Calculated properties

Task: estimate the r2SCAN with HSE06 band edges result for chromium at the tin position in LiNbO3-type ZnSnO3.
Answer: emission FWHM at room temperature for electron capture in charge state +1 0.59 eV

Q: What does r2SCAN+rVV10 with HSE06 band edges give for potassium at the barium position in Ba6Te3SeS2 (C2/m) (8j site at (0.25, 0.33, 0.73)) (remark: further charges may be stable)?
A: The emission FWHM at room temperature for electron capture in charge state 0 is 0.31 eV.

Task: estimate the r2SCAN with HSE06 band edges result for oxygen at the fluorine position in ordered Ba0.25Sr0.75F2 (Pm-3m).
Answer: free-to-bound emission linewidth at room temperature (hole capture in charge state -1) 0.68 eV

Task: estimate the r2SCAN with HSE06 band edges result for N on S's site in Mg3HgS4 (P-43m).
Answer: emission FWHM at room temperature for electron capture in charge state 0 0.46 eV